DFT results

Cs₃(OH)₃·2H₂O (Imm2); hybrid DFT (HSE06); calculated smallest valence-to-conduction band separation at the same k-point 5.46 eV
orthorhombic FeV₂O₄; r²SCAN+U; density ρ 4.85 g/cc; energy relative to competing phases -35 meV/atom; vs observed: FeV2O4 (spinel, Fd-3m): density = 4.89 g/cm³ (X-ray density)